Simulation summary

compound & method & remark & electron injection barrier [eV] & hole injection barrier [eV] \\
\hline
VFe/4H-SiC(0001) & r2SCAN with HSE06 band edges & this method failed its lab check & 1.04 & 2.10 \\